Computed values

Al<sub>4</sub>HfTa (P6<sub>3</sub>mc, no. 186), H interstitial (H<sub>i</sub>) by r²SCAN -> single-atom hydrogen binding energy in the host -0.56 eV, relaxation volume of one H interstitial 3.4 Å3, change in total cell magnetisation on addition of one hydrogen atom 0.00 μB
P<sub>2</sub>W(041) surface (Cmc2<sub>1</sub>, no. 36) by GGA-PBE -> E<sub>surf</sub> 1.69 J/m2
BaIr<sub>2</sub>P<sub>2</sub>(001) surface (I4/mmm, no. 139), alternative termination by GGA-PBE -> E<sub>surf</sub> 0.66 J/m2
F<sub>7</sub>GaNaSc (C2, no. 5) by r²SCAN -> atomic volume 12.6 Å³ per atom
Si: the Si(001) surface with 1 Cl, 1 P and 4 H added, structure f99172 by r²SCAN -> E − E<sub>initial</sub> -1.20 eV
10 um, 1E16/cm3 doped 3C-SiC drift region by Band-to-band tunnelling model with HSE06 gap and PBE momentum matrix elements (remark: an upper limit) -> log₁₀ J<sub>tun</sub> at breakdown -20 A/cm²
cubic Cl<sub>3</sub>MgRb by r2SCAN+rVV10 -> formation energy -2.31 eV/atom
GaSe<sub>2</sub>Y (R-3m, no. 166) by r2SCAN+rVV10 -> net spin moment 0.00 Bohr magnetons per atom